formula & space group & case & theory & relative change in the (0001) interplanar spacing [%] \\
\hline
wurtzite ZnO & P6_3mc & biaxial ε∥ = +1%, (0001) plane & PBEsol & -1.046 \\
ordered In0.5Al0.5N & R3m & biaxial ε∥ = -0.5%, (0001) plane & PBEsol & 0.260 \\